Si(100)-(2×1):H,OH (one of each per dimer, OH at the same end of every dimer in a row), band of the Si-O stretch of O bonded to Mo and Si (mixed with the Mo-O stretch of O bonded to Mo and Si; bend of OH bonded to Si; one mode per cell) at the reacting site after the step O-H* + MoO2Cl2 → O-MoO2Cl* + HCl, cell covering 1.2 square nanometres
functional: rev-vdW-DF2
remark: the product may have lower forms
mean internuclear distance r of the bonds taking part in the stretch: 1.705 Å

hydroxylated α-cristobalite SiO2(101) (single silanols, 4.9 OH/nm²), band of the Si-O stretch of OH bonded to Si (mixed with the bend of OH bonded to Si; motion of the slab's own bonds; 4 modes per cell) at the reacting site before the step O-H* + Hf(MeCp)2Me(OMe) → O-Hf(MeCp)2(OMe)* + CH4, cell covering 1.6 square nanometres
functional: PBEsol
mean internuclear distance r of the bonds taking part in the stretch: 1.641 Å

Si3N4(0001) (β phase, clean surface), band of the C-H stretch of CH2 bonded to C and N (the highest in wavenumber of 3 such; 2 modes per cell) at the reacting site after the step Hf(NEtMe)4 → Hf(NEtMe)3* + NEtMe*, cell covering 1.5 square nanometres
functional: PBEsol
remark: the product may have lower forms
mean internuclear distance r of the bonds taking part in the stretch: 1.103 Å

Ge(100)-(2×1), with one OH and one H on each dimer, and every OH on the same side of the row, band of the Si-O stretch of O bonded to Ge and Si (mixed with the Ge-O stretch of O bonded to Ge and Si; one mode per cell) at the reacting site after the step O-H* + SiMe3(NMe2) → O-SiMe3* + HNMe2, 1.3 nm² cell
functional: r2SCAN+rVV10
remark: the product may have lower forms
mean internuclear distance r of the bonds taking part in the stretch: 1.665 Å
k∥ (Cartesian, interatomic, along the bond): 20.1 eV/Å²
relative contribution of the named vibration to the band: 54 %

AlN(10-10), with one OH on each top Al and one H on each top N, band of the Al-O stretch of OH bonded to Al (one mode per cell), 0.9 nm² cell
functional: rev-vdW-DF2
mean internuclear distance r of the bonds taking part in the stretch: 1.752 Å